DFT results

According to HSE06 (partly with r²SCAN force constants) + T-matrix and Boltzmann transport, a W_Si center in 3C-SiC (F-43m, #216) (neutral defect with 2 unpaired electrons, concentration 1 × 10²⁰ cm⁻³) (remark: the same calculation in r2SCAN missed its lab check; leaves out scattering by the defect's spin or reorientation; from a small supercell, whose images affect the defect strongly) has a lattice contribution to the thermal conductivity at 200 K of 218 W m-1 K-1, a lattice contribution to the thermal conductivity at 400 K of 156 W m-1 K-1 and a lattice contribution to the thermal conductivity at 600 K of 119 W m-1 K-1.